Simulation summary

Formula & System & Method & Remark & Ground-state partial charge on Rh from Bader analysis [e] & QTAIM charge of Rh in the presence of the core hole, including the hole's charge [e] \\
\hline
adsorbate-free Rh (111) facet & surface Rh atom (bonded to 9 Rh, and to Ta of the adsorbate; 0.1 Å above the adsorbate-free surface's top heavy atom) beside intact adsorbed Ta(NMe2)5, coverage 1.01 per nm² & r2SCAN on r2SCAN+rVV10 geometries & at best metastable, as a reacted form is lower & -0.28 & -0.34 \\